Simulation summary

r2SCAN-D4//PBE0-D3(BJ) gives the gas-phase reaction Mo(OEt)6 → Mo(OH)(OEt)5 + C2H4 (remark: not checked against measurements) an activation enthalpy at 298 K (one step) of 239.1 kJ/mol. PW6B95-D3(BJ)//ωB97X-D3(BJ) gives the gas-phase proton-transfer reaction MoO₂Br₂ + HCOOH → MoO₂(HCOO)Br + HBr (remark: the same calculation in ωB97M-V missed its lab check on activation energies) an activation enthalpy at 298 K (from separated reactants, singlet path) of 39.5 kJ/mol. PW6B95-D3(BJ)//ωB97X-D3(BJ) gives the gas-phase reaction Si(CH3)3(NHSi(CH3)3) + SiF(OSiH3)3 → SiF(CH3)3 + Si(CH3)3(NHSi(OSiH3)3) (second reactant: a molecular model of a fluoride; surface modeled: silica) (remark: not checked against measurements; part of the path wasn't followed, so the barrier may be higher) an activation enthalpy at 298 K (from separated reactants, singlet path) of 77.3 kJ/mol. PBE0-D3(BJ) predicts that the gas-phase reaction WF6 + SiH4 → WHF5 + SiH3F (remark: not checked against measurements) has an activation enthalpy at 298 K (one step, from separated reactants) of 106.4 kJ/mol and an activation entropy at 298 K and 1 bar (one step, from separated reactants) of -125 J/(mol K).